- hydroxylated monoclinic HfO2(-111), with 2.3 terminal OH and 2.3 bridging OH per nm², after adding 6.1 HF per nm², one impact of a neutral 25 eV Ar atom, 0° incidence (along the normal), aimed 0.1 Å from the top Hf atom, passing an H 0.9 Å above the top at 1.56 Å and another H 0.8 Å above the top at 1.62 Å, slab temperature 0 K: r2SCAN molecular dynamics (remark: the total energy wasn't well conserved; one trajectory, not a mean) highest single-atom oxygen recoil energy in the target 0.94 eV, highest single-atom hafnium recoil energy in the target 3.57 eV, highest single-atom hydrogen recoil energy in the target 1.19 eV, highest single-atom fluorine recoil energy in the target 13.31 eV